formula & functional & remark & log10 of the backward rate constant in site⁻¹ s⁻¹ at 300 °C and unit coverages \\
\hline
Cl-transfer step from adsorbed RhCl(CO)2 to the Rh(111) surface, RhCl(CO)2* → Rh(CO)2* + Cl* & harmonic transition-state theory on r²SCAN+rVV10//rev-vdW-DF2 & the same calculation in rev-vdW-DF2 missed its lab check on barriers; a ligand is bound by another atom than usual; the slab's lower magnetic state isn't used & 8.2 \\